DFT results

| Formula | Symmetry | Method | Result | experiment |
|---|---|---|---|---|
| hexagonal Ga4N3P | P-6m2 | PBE+D3(BJ) | volume 15.0 Å³/atom | - |
| ZnS | P63/mmc | HSE06 | calculated band gap 1.47 eV | ZnS (sphalerite, F-43m): band gap = 3.6 eV (at Γ) |